According to r2SCAN+U, WMn2O6 [P42/mnm] has a shear modulus of 81 GPa and a Young's modulus of 212 GPa. According to r2SCAN+rVV10, the (24-1) facet of Nb4C3 [C2/c] has a work function of 3.80 eV. At the r2SCAN+rVV10 level, the (001) surface of AgAu2NbTe4 [P-42m] shows an ionization potential of 4.18 eV. According to r2SCANh, TlCu12In6Al5S24 [C2] has a net moment of 0.00 μB per atom. At the DFT (r2SCAN) level, CaB6O10 [P213] shows a volume of 10.9 Å³ per atom. At the DFT (r2SCAN) level, the (211) facet of chalcopyrite AlAgTe2 shows a surface energy of 0.41 J/m². According to DFT (r2SCAN), Fe4NiSn4 [C2/m] has an energy of formation of 0.15 eV per atom. At the Boltzmann equation in PET-MAD, on a structure that the potential relaxed and DFT didn't level, AlRuFeV [F-43m] (temperature: 300) (remark: without scattering by electrons) shows a lattice thermal conductivity along b at 300 K by the Boltzmann equation in a learned potential of 33.75 W/(m K) and a lattice thermal conductivity along c at 300 K by the Boltzmann equation in a learned potential of 33.75 W/(m K). According to DFT (r2SCAN), a neutral nitrogen-site vacancy (V(N)) in WTaN [P4/nmm] (N-rich growth conditions) has a defect formation energy of 3.25 eV. According to hybrid DFT (HSE06), MoHg9Tl3K7S20 [C2] has a calculated least direct gap of 1.96 eV. At the DFT (r2SCAN) level, HfMnAs2 [P-3m1] shows a volume of 19.1 Å³ per atom. According to DFT (r2SCAN), the (100) facet of HfSrSiO5 [C2/c] has an ionization potential of 6.29 eV. At the band alignment in G0W0 (on r2SCAN's bands) level, the (0001) facet of LiAlC2O6 [R-3] shows an ionisation energy by G0W0 at the most stable face of 8.69 eV and an electron affinity by G0W0 at the most stable face of -0.01 eV. At the PBE0 level, Zr4Sr23LiO32 [Cm] shows a volume of 17.2 Å³ per atom. According to RPBE, the (100) facet of RhCoGe2 [C2/m] has an adsorption energy of H by RPBE of -0.46 eV, an adsorption energy of S by RPBE of -0.84 eV and an adsorption energy of H less that of S by RPBE of 0.39 eV. At the r2SCAN+rVV10 level, In10AgSe16 [P-4m2] (spin-paired calculation) shows an energy of formation of -0.61 eV per atom. According to r2SCAN+rVV10, Zr2Se [Pnnm] has a density of 7.21 g/cm³, an energy above competing phases of -16 meV/atom, a cohesive energy of 5.98 eV/atom and a states at Fermi level of 0.59 per eV per atom. At the hybrid DFT (HSE06) level, Tm2GeO5 [Pnma] shows a volume of 12.5 Å³ per atom. At the DFT (r2SCAN) level, Nb3Ru7O20 [Cmm2] shows a bulk modulus of 233 GPa. According to DFT (r2SCAN), the (107) facet of Pt5Pd2Ni2 [I4/mmm] has a work function of 5.18 eV. At the DFT (r2SCAN) level, Rb4PbO4 [P-1] shows a bulk modulus of 32 GPa. According to r2SCAN+rVV10, perovskite YGaO3 [Pnma] has a density of 6.30 g/cm³, an energy above competing phases of 16 meV/atom and a cohesive energy of 6.26 eV/atom. According to r2SCAN+rVV10, CsLi11Ta2Sb2S16 [P-1] has a volume of 23.4 Å³ per atom. According to the study of a defect in HSE06 (with r2SCAN's lattice and size correction), an indium-on-titanium substitution (In(Ti)) in TiBi2O5 [Cmc21] has a defect's donor level by HSE06, below the conduction-band bottom of 3.41 eV, a defect's acceptor level by HSE06, above the valence-band top of 0.51 eV and a defect's deepest level by HSE06, from the nearer band edge of 0.51 eV.